Simulation summary

Formula	Case	Method	Remark	Result
α-cristobalite SiO2(101) with 4.9 single silanols per nm²	reaction O-TaCl4* + AlMe3 → O-TaMeCl3* + AlMe2Cl (ligand swap with a co-reactant; following O-H* + TaCl5 → O-TaCl4* + HCl; the grafted Ta is bonded to one O and one OH of the surface), 1.63 nm² cell	RPBE//r2SCAN+rVV10	not checked against measurements	pre-reaction adsorption energy, negative when bound -0.21 eV; ΔE_rxn from the separated reactants to the separated products -0.57 eV; reaction energy at the most stable site found, from separated reactants to separated products -0.42 eV; E(adsorbed products) − E(separated reactants), before desorption -0.60 eV; product desorption energy 0.03 eV
(100) silicon with a 2×1 dimer reconstruction and every dimer atom singly Cl-terminated	etch step (*Si)2(*SiCl)SiCl + CF2(g) → (*Si)2SiCl-CF2-*SiCl (CF2 inserting into the Si-Si dimer bond), 1.18 nm² slab model	rev-vdW-DF2//r2SCAN+rVV10	not checked against measurements	initial-state adsorption energy Ead (negative for binding) -0.11 eV; product energy minus the sum of the isolated reactant energies -2.10 eV